1. Na4MgWN4 in I222: DFT-HSE06 calculated smallest direct band-gap energy Eg,dir 3.22 eV, theoretical density 3.99 g/cc
2. SnZn₂SiP₄ in I-4, no. 82: r2SCANh calculated smallest direct band-gap energy Eg,dir 2.24 eV, bandgap calculated with spin–orbit coupling (SOC) 1.98 eV, theoretical density 4.03 g/cc, signed distance to the hull of all other phases (positive above) 9 meV atom⁻¹
3. Ru2TaIn in Fm-3m: r2SCANh calculated smallest direct band-gap energy Eg,dir 0.41 eV, theoretical density 13.15 g/cc, signed distance to the hull of all other phases (positive above) -117 meV atom⁻¹
4. lanthanum tantalum selenide (LaTa₃Se₆) in P6₃/mcm, no. 193: DFT-HSE06 calculated smallest direct band-gap energy Eg,dir 1.08 eV, bandgap calculated with spin–orbit coupling (SOC) 0.62 eV